Formula & Symmetry & Theory & Elastic Debye temperature [K] \\
\hline
Sc4P3S & No. 65 & PET-MAD-S 1.6 (machine-learned potential) & 544.6 \\
Sc2ZrO & Cmmm & HSE06 & 478.3 \\
SrV2O6 & C2/c & PBEsol & 256.7 \\
ZrIr2Si & Cmcm & PBEsol & 370.5 \\
Pb4Ge2TeSe5 & No. 12 & PET-OMAD-S (machine-learned potential) & 199.8 \\
LaLu3O6 & No. 8 & MACE-MPA-0 (machine-learned potential) & 313.2 \\
AuAsTe4 & C2/m & PBEsol & 193.5 \\
MgRh2Si & No. 63 & PBEsol & 424.1 \\
Mn3Cr4Fe3CoSi5 & No. 160 & MACE-MPA-0 (machine-learned potential) & 548.0 \\
Ag2AuGaF6 & C2/m & PBEsol & 225.3 \\
TaNbRu & No. 42 & HSE06 & 338.0 \\
HfTa2C2 & No. 71 & PBEsol & 447.9 \\
Ti4Ag7Au & No. 107 & EAM (force field) & 237.7 \\
In5As4Sb & Imm2 & PBEsol & 227.5 \\
V4Cr3Ru & No. 47 & PBEsol & 527.8 \\
Y6SbTe3S2 & No. 12 & PBEsol & 287.5 \\